Task: estimate the HSE06 result for the F_O-Zr_Y associate in cubic yttrium sesquioxide (charge +1, spin 1/2, on the Y site with 6 O at a mean 2.28 Å, about C1 symmetry, nucleus: Y with 6 O at 2.25 to 2.34 Å, 3.48 Å from the atom with the most spin) (remark: hardly checked against measurements for such a metal; the isotropic part lacks core polarization).
Answer: A_iso(⁸⁹Y) -7.36 MHz and A_dip(⁸⁹Y) (A∥ = A_iso + 2A_dip) -0.31 MHz